Simulation summary

| compound | system | functional | remark | mean Sm ECoN | mean distance from Sm to its bonded neighbours [Å] | mean Sm Bader charge [e] | minimum distance between samarium atoms [Å] | shortest Sm–V_O distance [Å] | mean bond-vector change far from the dopant atoms [Å] |
|---|---|---|---|---|---|---|---|---|---|
| unsupported (001) nanosheet comprising 6 cationic layers of orthorhombic Pca21-HfO2 | [001] polar axis, 1×2 in-plane cell, 2 × (OH⁻ added to the positive side, H⁺ to the negative side), 2 × Hf→Sm substitution and 1 × O vacancy in each 52 Å² cell, dopants at mid-thickness | r²SCAN+rVV10 | not checked against measurements; the doped film is only metastable | 5.9 | 2.301 | 2.12 | 3.48 | 1.86 | 0.15 |